Calculated properties

1. melt-quenched amorphous InGaZnO4 (quench rate 270 K/ps), Ga atom (neighbours O at 1.83, 1.87, 1.89 and 1.90 Å; nearest metal Zn at 2.94 Å; 4.63 Å from the defect) at an O vacancy (charge +1; the missing O was bonded to 1 In, 1 Ga and 2 Zn; nearest metals Ga at 1.8 Å, In at 2.1 Å, Zn at 2.3 Å, Zn at 2.5 Å and In at 3.6 Å): DFT (r2SCAN) (remark: not checked against measurements; a learned potential made the glass; this method's Ga and In couplings were 30 to 70% too small in two measured radicals; the isotropic part lacks core polarization; this form is never the stable one in HSE06) a_iso for ⁶⁹Ga 66.7 MHz, smallest-magnitude principal value of the ⁶⁹Ga hyperfine tensor 63.1 MHz, ⁶⁹Ga hyperfine tensor eigenvalue of second-largest magnitude 63.4 MHz, largest-magnitude principal component of the gallium-69 hyperfine interaction 73.7 MHz